r²SCAN run on hexagonal Ti4AgGaC2 in P63/mmc, no. 194 finished: DOS(EF) = 0.51 per eV per atom
r²SCAN run on PrZn5 in P6/mmm finished: DOS(EF) = 0.33 per eV per atom
r²SCAN run on tetragonal MgMnIr2 in P4/mmm, no. 123 finished: DOS(EF) = 0.60 per eV per atom
r²SCAN run on Pd8Pt2Cu in C2/m finished: DOS(EF) = 1.40 per eV per atom
r²SCAN run on tetragonal Ba2CuIn7 in P-4m2, no. 115 finished: DOS(EF) = 0.31 per eV per atom
r²SCAN run on tetragonal Ag9InAl2 in P4/mmm, no. 123 finished: DOS(EF) = 0.30 per eV per atom
r²SCAN run on tetragonal Sc4ZrPd in P4/mmm, no. 123 finished: DOS(EF) = 0.94 per eV per atom
r²SCAN run on monoclinic Y2Rh2Cu in C2/c, no. 15 finished: DOS(EF) = 0.45 per eV per atom
r²SCAN run on tetragonal HfPd2Bi in P4/mmm, no. 123 finished: DOS(EF) = 0.34 per eV per atom
r²SCAN+rVV10 run on tetragonal La2YBi3 in I4/mmm, no. 139 finished: DOS(EF) = 0.099 per eV per atom
r²SCAN run on rhombohedral Nb2Mn3Pt in R-3m, no. 166 finished: DOS(EF) = 0.92 per eV per atom
r²SCAN run on orthorhombic YTaN2 in Pnma, no. 62 finished: DOS(EF) = 0.10 per eV per atom
r²SCAN run on CuMgSbSe3 in P21/m finished: DOS(EF) = 0.19 per eV per atom
r²SCAN run on Sc4NbGa3 in I4/mcm finished: DOS(EF) = 0.40 per eV per atom
r²SCAN run on VMoPt6 in C2/m finished: DOS(EF) = 0.53 per eV per atom
r²SCAN run on tetragonal La2PdPt3Sn4 in P-4m2, no. 115 finished: DOS(EF) = 0.51 per eV per atom
r²SCAN run on tetragonal BaTiPt in P4/nmm, no. 129 finished: DOS(EF) = 1.24 per eV per atom
r²SCAN run on orthorhombic V6Ru5Pt in Cmmm, no. 65 finished: DOS(EF) = 0.96 per eV per atom
r²SCAN run on tetragonal Y2NiCu3Ge4 in P-4m2, no. 115 finished: DOS(EF) = 0.38 per eV per atom
r²SCAN run on monoclinic Sr2CdPtO6 in P21/c, no. 14 finished: DOS(EF) = 0.47 per eV per atom
r²SCAN run on Y6BiS4 in Cmcm finished: DOS(EF) = 0.64 per eV per atom
r²SCAN run on monoclinic La2Pd3Al9 in C2/c, no. 15 finished: DOS(EF) = 0.39 per eV per atom
r²SCAN run on hexagonal Hf5Al3 in P63/mcm, no. 193 finished: DOS(EF) = 0.80 per eV per atom
r²SCAN run on tetragonal Mg3Ag12In in P4/mmm, no. 123 finished: DOS(EF) = 0.27 per eV per atom